Computed values

Crystal & Symmetry & Theory & Remark & Enthalpy of formation [eV per atom] \\
\hline
rhombohedral Ti$_6$VC$_2$N$_5$ & #160 & DFT (PBEsol) & - & -1.6 \\
hexagonal tantalum tungsten chromium carbide TaWCrC & #187 & DFT (PBE) & doubtful: it includes the strain energy of another functional's geometry & 0.1 \\
HfZrO4 & P21212 & SevenNet-0 (machine-learned potential) & - & -3.5 \\
tetragonal titanium niobium boride TiNbB$_2$ & #123 & DFT (PBE) & - & -0.5 \\